We ran PET-OMat-S (machine-learned potential) on the (11-20) SrCuAs surface (space group P-6m2, No. 187) (8.3 Å film) and found that its surface energy γ is 0.8 J/m2.
We ran r2SCAN+rVV10 on the (100) calcium orthostannate surface (space group Pbam, No. 55) (8.6 Å film) and found that its surface energy γ is 2.0 J/m2.
When the (100) FrCuF3 surface (space group I4/mcm, No. 140) (6.6 Å film) is calculated with PET-MAD-S 1.6 (machine-learned potential), the surface energy γ is 0.4 J/m2.
We ran HISS on the (001) Al12Si surface (space group Im-3, No. 204) (7.6 Å film) (remark: doubtful: it includes the strain energy of another functional's geometry) and found that its surface energy γ is 0.9 J/m2.